First-principles data

Calculations on CoSr₂F₆ (100) (P2₁/c) (outermost layer F, subsurface Sr, F and F, from the bulk band edges) with r2SCAN+U yield an electron affinity (EA) of 1.53 eV.

Calculations on ZnCdS₂ (010) (Pmc2₁) (outermost layer CdS, subsurface Zn, from the bulk band edges) with hybrid DFT (HSE06) yield an electron affinity (EA) of 3.92 eV.

Calculations on GaZrPd₂ (100) (Fm3̄m) (outermost layer a half layer of Pd, subsurface ZrGa) with DFT (r2SCAN) yield an out-of-plane displacement of outer palladium atoms (positive away from the slab centre) of -0.26 angstrom.

Calculations on Mg on Zn's site next to a vacancy of Ga in InGaZnO4 (P2/m) (an ordered alloy) with hybrid DFT (HSE06) yield a metastable charge-state transition level (-/2-) referenced to the VBM of 1.47 eV, a metastable charge-state transition level (-/2-) under the CBM of 1.51 eV, a metastable charge-state transition level (2-/3-) referenced to the VBM of 1.64 eV and a metastable charge-state transition level (2-/3-) under the CBM of 1.34 eV.